DFT results

Formula & Space group & System & measured & Theory & Result \\
\hline
Hg2SeTe & R3m, no. 160 & +1% uniaxial strain along [0001] & - & PBE & V/N 33.8 Å³/atom \\
HfVFe4 & P6_3/mmc, no. 194 & - & - & PBE & formation energy per atom -0.18 eV atom⁻¹ \\
Ir3Co5 & Fmm2, no. 42 & - & - & PBEsol & distance from iridium to the furthest atom in its first coordination sphere 2.632 Å \\
Al2NCl & - & 2D sheet & - & HSE06@PBE & E_vac − E_CBM 2.55 eV \\
Mg2GeSiO6 & Cc & +2.4% uniaxial strain along [010] & - & PBE & V/N 11.9 Å³/atom \\
C15 HfV2 & Fd-3m & - & band gap = 0 eV (C15 Laves (MgCu2 type), a metal, no gap) & revPBE & computed energy band gap 0.00 eV \\
Al2BiSe4 & P4/nnc, no. 126 & - & - & LDA & V/N 25.8 Å³/atom \\
KCaZrTaO6 & F-43m & at 2 GPa & - & HSE06@PBE & computed smallest direct gap 4.634 eV \\
TaTi3Si3Ge & Pm & - & - & MS2 & N(E) within ~0.2 eV of EF 0.550 states/eV per atom \\
2H-SiC & P6_3mc, no. 186 & -1.5% uniaxial strain along [0001] & unstrained SiC (α, P63mc): electron mass = 0.6 m_e (averaged effective mass) & PBEsol & electron effective mass m* 0.35 m₀ \\
Pb4SiC3 & P3m1, no. 156 & - & - & rev-vdW-DF2 & N(E) within ~0.2 eV of EF 0.327 states/eV per atom \\
Hf3WO8 & Cmmm, no. 65 & -1% biaxial strain in the (001) plane & - & PBE & strain energy 2.769 meV/atom; average in-plane stress (tensile positive) -3.267 GPa \\
NiZnSn2 & P-3m1, no. 164 & at 2.5 GPa & - & PBEsol & V/N 18.2 Å³/atom \\
Ge3Si8C & Cm, no. 8 & - & - & PET-OMAD-S (machine-learned potential) & bulk modulus B 83 GPa \\
Cs2AgSbCl6 double perovskite & - & +3% biaxial strain in the (001) plane & - & HSE06@PBE & computed energy band gap 2.00 eV \\
MgY2H8 & - & 2D sheet & - & PBEsol & E_vac − E_CBM 4.04 eV \\